Compound & Symmetry & System & Functional & Remark & Result \\
\hline
diamond cubic Si & Fd-3m & Pt on Si's site next to Se on Si's site, net spin 1 μB at charge +1 and 2 μB at charge 0 & HSE06 & the spin is unsure & configuration-coordinate difference ΔQ between the q = +1 and q = 0 equilibrium geometries 1.58 amu^½ Å; ΔR$_{max}$ between charge states +1 and 0 0.09 Å \\
Ga vacancy near the interface of an Al$_2$SiO$_5$ layer on a GaN(0001) substrate & - & depth 1.5 Å in GaN, interface 2 = N-polar (000$\bar{1}$) GaN meeting Al$_2$SiO$_5$, 4 N nearest neighbours & HSE06 & one site in one model; the defect moves or rebonds away from this site; this method missed its lab check; includes rebonding & configuration-coordinate difference ΔQ between the +1 and -1 charge states 15.3 amu^½ Å \\
A-type lanthanum(III) oxide & - & fluorine atom occupying an oxygen lattice site, 6-fold La-coordinated O site, mean distance 2.73 Å, total magnetic moment 0 μB for q = +1 and 1 μB for q = 0 & r2SCAN & - & configuration-coordinate difference ΔQ between the q = +1 and q = 0 equilibrium geometries 2.24 amu^½ Å; ΔR$_{max}$ between charge states +1 and 0 0.09 Å \\
gallium(III) antimonide & - & antimony vacancy defect, net magnetization 1 μB (q = 0), 0 μB (q = -1) & r2SCAN & one charge is never the lowest (negative U); the same atoms are lower as another defect & configuration-coordinate difference ΔQ between the q = 0 and q = -1 equilibrium geometries 17.00 amu^½ Å; ΔR$_{max}$ between charge states 0 and -1 1.07 Å \\